Calculated properties

When Zn2GeSiN4 (I-42m) (-2% uniaxial strain along [001]) is calculated with AM05, the volume is 10.7 Å³ per atom. When alpha-cristobalite SiO₂ (under biaxial strain of +2% in the (110) plane) is calculated with HSE, the strain normal to the (110) plane is 0.232 %. We ran HSE03 on Pb₃ZnSeTe₃ (Pm, monoclinic) and found that its volume is 35.6 Å³ per atom. We ran LDA on TaPtAl (I4mm, tetragonal) and found that its density of states within about 0.2 eV of the Fermi level is 0.316 states/eV per atom and its mean Fermi velocity is 4.306 10⁵ m/s.